Calculated properties

When the (11$\bar{2}$0) SrNiCuSi surface in P$\bar{6}$m2, #187 (8.1 Å thin film) is calculated with HISS, the electronic DOS in a window of about ±0.2 eV centered on the Fermi energy is 0.387 states/eV per atom.

We ran r²SCAN on a (100) surface slab of Pd$_2$Au$_3$In$_2$ (film thickness ~9 Å, plane indexed on the ordered lattice, Cu replacing the outermost Pd atoms) (remark: doubtful) and found that its electronic DOS in a window of about ±0.2 eV centered on the Fermi energy is 0.454 states/eV per atom.

We ran DFT-LDA on the (0001) Pt$_3$Pd surface in P6$_3$/mmc, #194 (9.3 Å thin film) (remark: doubtful) and found that its electronic DOS in a window of about ±0.2 eV centered on the Fermi energy is 1.892 states/eV per atom.

When IrCo$_7$Ni$_2$ in C2/m, #12 is calculated with HSE, the electronic DOS in a window of about ±0.2 eV centered on the Fermi energy is 0.352 states/eV per atom, the spin polarization near the Fermi level is -28.67 % and the largest on-site spin moment is 2.079 μB.

When the (110) Ti$_2$NiAu surface in P4mm, #99 (6.7 Å thin film) is calculated with BEEF-vdW, the electronic DOS in a window of about ±0.2 eV centered on the Fermi energy is 0.871 states/eV per atom.

When ScTi$_2$Ga$_4$ in I4/mmm, #139 is calculated with DFT-LDA, the electronic DOS in a window of about ±0.2 eV centered on the Fermi energy is 0.803 states/eV per atom.

When the (10-10) surface of TaFeB in P-62m (15.3 Å film) is calculated with GGA-PBEsol, the electronic DOS in a window of about ±0.2 eV centered on the Fermi energy is 0.572 states/eV per atom, the spin polarization near the Fermi level is 1.63 % and the largest on-site spin moment is 0.788 μB.

When a sheet of Ag2RhCl6 in R-3 (2 layers) is calculated with HSE06+D3(BJ), the electronic DOS in a window of about ±0.2 eV centered on the Fermi energy is 1.048 states/eV per atom.

We ran HSE06+D3(BJ) on a 2D slab of Fe$_2$NiTe$_2$ in Ibam, #72 (layer count 2) and found that its electronic DOS in a window of about ±0.2 eV centered on the Fermi energy is 0.201 states/eV per atom, its spin polarization near the Fermi level is -3.01 % and its largest on-site spin moment is 3.371 μB.

When WRh$_5$ in P$\bar{6}$2m, #189 is calculated with HSE, the electronic DOS in a window of about ±0.2 eV centered on the Fermi energy is 0.717 states/eV per atom.

We ran GGA-PBEsol on the (10$\bar{1}$0) PtCu$_4$Ga surface in P$\bar{3}$m1, #164 (14.4 Å thin film) and found that its electronic DOS in a window of about ±0.2 eV centered on the Fermi energy is 0.312 states/eV per atom.

When the (001) Hf$_5$NbRu$_6$ surface in Immm, #71 (13.6 Å thin film) is calculated with BEEF-vdW, the electronic DOS in a window of about ±0.2 eV centered on the Fermi energy is 0.549 states/eV per atom.

We ran r²SCAN+D3(BJ) on a 2D slab of TaMoS$_2$Se$_2$ in P2/m, #10 (layer count 2) and found that its electronic DOS in a window of about ±0.2 eV centered on the Fermi energy is 0.482 states/eV per atom.

We ran WC on a (110) film of ScAuAg (about 7 Å thick, with Cd for the outermost Ag) and found that its electronic DOS in a window of about ±0.2 eV centered on the Fermi energy is 0.570 states/eV per atom.

When the (110) Cs$_2$Rh$_2$NiS$_4$ surface in Fmmm, #69 (7.6 Å thin film) is calculated with r²SCAN, the electronic DOS in a window of about ±0.2 eV centered on the Fermi energy is 0.582 states/eV per atom, the spin polarization near the Fermi level is 19.61 % and the largest on-site spin moment is 0.498 μB.

When the (110) Hf$_2$ZrC$_3$ surface in I4/mmm, #139 (9.3 Å thin film) is calculated with DFT-LDA, the electronic DOS in a window of about ±0.2 eV centered on the Fermi energy is 0.171 states/eV per atom.

We ran r²SCAN on the (110) MoRu$_3$Al$_2$ surface in P4/mmm, #123 (6.3 Å thin film) and found that its electronic DOS in a window of about ±0.2 eV centered on the Fermi energy is 0.877 states/eV per atom.

We ran SG4 on the (100) BaPd$_2$Ag$_4$ surface in I4/mmm, #139 (3.5 Å thin film) and found that its electronic DOS in a window of about ±0.2 eV centered on the Fermi energy is 0.793 states/eV per atom.

We ran HSE on BaNi$_2$Ga$_2$ in I4/mmm, #139 and found that its electronic DOS in a window of about ±0.2 eV centered on the Fermi energy is 0.484 states/eV per atom.

We ran r²SCAN on TiV2C2 in Immm and found that its electronic DOS in a window of about ±0.2 eV centered on the Fermi energy is 0.379 states/eV per atom.

When the (001) surface of Zr2CoGe in P21/m (20.6 Å film) is calculated with vdW-DF-cx, the electronic DOS in a window of about ±0.2 eV centered on the Fermi energy is 0.933 states/eV per atom.

When the (100) LaZrAs surface in P4/nmm, #129 (10.4 Å thin film) is calculated with mBEEF, the electronic DOS in a window of about ±0.2 eV centered on the Fermi energy is 0.951 states/eV per atom.

We ran HSEsol on the (101) Sr$_2$Cu surface in I4/mcm, #140 (12.9 Å thin film) and found that its electronic DOS in a window of about ±0.2 eV centered on the Fermi energy is 0.616 states/eV per atom.

When the (100) surface of MnCu4S5 in I-4 (12.1 Å film) is calculated with r²SCAN, the electronic DOS in a window of about ±0.2 eV centered on the Fermi energy is 0.613 states/eV per atom, the spin polarization near the Fermi level is 30.11 % and the largest on-site spin moment is 3.636 μB.

When a (010) surface slab of AuAg$_4$Sn (film thickness ~9 Å, plane indexed on the ordered lattice, Ga replacing the outermost Sn atoms) is calculated with HSEsol (remark: doubtful), the electronic DOS in a window of about ±0.2 eV centered on the Fermi energy is 0.318 states/eV per atom.

When the (010) Hf$_5$Zr$_2$N$_2$ surface in C2/m, #12 (4.4 Å thin film) is calculated with r²SCAN+SOC, the electronic DOS in a window of about ±0.2 eV centered on the Fermi energy is 0.526 states/eV per atom.

When the (11$\bar{2}$0) LuCuSi surface in P6$_3$/mmc, #194 (8.1 Å thin film) is calculated with N12 (remark: doubtful), the electronic DOS in a window of about ±0.2 eV centered on the Fermi energy is 0.300 states/eV per atom.

When the (001) surface of Ti5Ni6Al in Immm (6.0 Å film) is calculated with vdW-DF2, the electronic DOS in a window of about ±0.2 eV centered on the Fermi energy is 1.121 states/eV per atom.

When the (110) V$_3$PdCu surface in I4mm, #107 (4.2 Å thin film) is calculated with GGA-PBEsol, the electronic DOS in a window of about ±0.2 eV centered on the Fermi energy is 1.099 states/eV per atom.

We ran GGA-PBEsol on the (100) AgAl surface in P4/nmm, #129 (5.7 Å thin film) and found that its electronic DOS in a window of about ±0.2 eV centered on the Fermi energy is 0.399 states/eV per atom.

We ran r²SCAN on the (10$\bar{1}$0) Sn$_3$BiTe$_4$ surface in R$\bar{3}$m, #166 (4.0 Å thin film) (remark: doubtful: the cells may differ in a second way, such as a distortion that only some of them made, so their differences needn't come from the stated change) and found that its electronic DOS in a window of about ±0.2 eV centered on the Fermi energy is 0.322 states/eV per atom.

We ran HSE on the (10-10) surface of La3Pt2NiIn3 in P-62m (13.1 Å film) and found that its electronic DOS in a window of about ±0.2 eV centered on the Fermi energy is 0.636 states/eV per atom.